Computed values

1. gas-phase dissociation RuH(iPr-amd)(CO)2 → Ru(iPr-amd)(CO)2 + H, iPr-amd: N,N'-diisopropylacetamidinato: PBE0-D3(BJ)//ωB97X-D3(BJ) (remark: not checked against measurements) bond cleavage energy at 0 K 2.70 eV